Calculated properties

According to r²SCAN ΔSCF, a Zn atom (neighbours O at 1.94, 2.08 and 2.10 Å; H at 1.60 Å; nearest metal In at 2.88 Å; 1.6 Å from the defect) at interstitial H (charge -1; as H on metal; nearest metals Zn at 1.6 Å, In at 2.0 Å, Zn at 2.5 Å, Zn at 2.5 Å and Ga at 3.0 Å) in glassy InGaZnO4 (remark: not checked against measurements; a learned potential made the glass; usually not the lowest form at this charge; without the cell's charged background, about 0.2 eV higher per unit of positive charge) has a Zn 2p chemical shift in binding energy, referenced to the average of all Zn sites in the defect-free film of 0.30 eV.